First-principles data

CrAsSiO (space group No. 59) (udud magnetic order) was studied in MS0 (remark: doubtful: the cell may not be fully relaxed), where its density of states within about 0.4 eV of the Fermi energy equals 0.269 states/eV per atom and its maximum local spin moment equals 3.576 Bohr magnetons.
Within DFT-LDA, Pt4CoRhCu8 (space group P2/m) is found to have a density of states within about 0.4 eV of the Fermi energy of 0.639 states/eV per atom, a spin polarization around the Fermi energy of -26.33 % and a maximum local spin moment of 1.499 Bohr magnetons.
Ti₄CoNi₃Si₄ (space group No. 6) was studied in optB88-vdW, where its density of states within about 0.4 eV of the Fermi energy equals 0.666 states/eV per atom.
ScAg₂O₄ (space group No. 88) ((001) in-plane biaxial strain of -1%) was studied in r2SCAN meta-GGA (remark: doubtful: the average over energy may be far from the value at the Fermi level itself, and can even change the other way), where its density of states within about 0.4 eV of the Fermi energy equals 0.503 states/eV per atom.
Within HSE06 hybrid DFT, WNbSi₄C₆ (space group No. 156) is found to have a density of states within about 0.4 eV of the Fermi energy of 0.235 states/eV per atom.
Within rev-vdW-DF2, WSeTe (space group No. 2) (P1̄ ordering) (remark: doubtful: the average over energy may be far from the value at the Fermi level itself, and can even change the other way) is found to have a density of states within about 0.4 eV of the Fermi energy of 0.269 states/eV per atom.
Within WC, Ag₇AuCd₂Sb (space group No. 8) (in the Ag₇AuGa₂Sb lattice) is found to have a density of states within about 0.4 eV of the Fermi energy of 0.260 states/eV per atom.
Within DFT (PBEsol), Cu₅Al₆ (space group No. 71) is found to have a density of states within about 0.4 eV of the Fermi energy of 0.273 states/eV per atom.